* the reaction CH3CH2I* → C2H5* + I* on Rh(111) precovered with 1.9 (Cp) per nm², 1.57 nm² cell: r2SCAN+rVV10//rev-vdW-DF2 (remark: the same calculation in rev-vdW-DF2 missed its lab check on clean surfaces' barriers; the slab's lower magnetic state isn't used) activation energy from the adsorbed reactant 0.38 eV, activation energy of the reverse reaction from the separately adsorbed products 1.87 eV
* reaction Ru(CH3)Cp(CO)2* → RuCp(CO)2* + CH3* on Ru(0001) precovered with 10.1 H per nm², supercell area of 1.59 nm²: r2SCAN+rVV10//rev-vdW-DF2 (remark: the same calculation in rev-vdW-DF2 missed its lab check on clean surfaces' barriers; the search may have missed a lower arrangement of the layer) activation energy from the adsorbed reactant 0.54 eV, transition-state energy referenced to the vapor-phase reactant -2.43 eV, coverage-induced shift of the transition-state energy from its clean-surface value, both relative to the gas phase 0.48 eV
* elementary step CHCHCCH* + * → C2H2* + CHC* on Ir(100): optB88-vdW//rev-vdW-DF2 (remark: the same calculation in rev-vdW-DF2 missed its lab check) activation energy from the adsorbed reactant 1.21 eV
* the reaction Mo(acac)3* → Mo(CH3C(O)CC(CH3)O)(acac)2* + H* on Mo(110) precovered with 6.8 NH per nm², 1.75 nm² cell, acac: acetylacetonate: r2SCAN+rVV10//rev-vdW-DF2 (remark: the same calculation in rev-vdW-DF2 missed its lab check on clean surfaces' barriers) activation energy from the adsorbed reactant 0.50 eV, transition-state energy referenced to the vapor-phase reactant -3.77 eV, coverage-induced shift of the transition-state energy from its clean-surface value, both relative to the gas phase 2.64 eV